- HfSn4Se10 (P-3m1): rev-vdW-DF2 volume 26 Å³/atom